Calculated properties

* MoO (molybdenum monoxide) [P1̄], spin-restricted: DFT (r2SCAN) atomic volume 12 Å³/atom
* La₂Cu₂O₅ [Pnma]: r2SCAN+U magnetization M 0.0 μ_B/atom
* SrCaAgF₅ [P4/nmm]: DFT (r2SCAN) formation energy per atom -3.4 eV/atom
* Cs4NaPbNS3 [P1]: DFT (r2SCAN) ρ 3.93 g/cm3, energy above the convex hull of competing phases 59 meV/atom, cohesive energy (E_coh) 3.01 eV/atom